chalcopyrite silver aluminium telluride, n-type conduction by r²SCAN+SOC -> thermopower at 600 K for a doping level of 1e+18 cm⁻³ -339 μV/K, thermopower at 600 K for a doping level of 1e+19 cm⁻³ -160 μV/K, thermopower at 600 K for a doping level of 1e+20 cm⁻³ -79 μV/K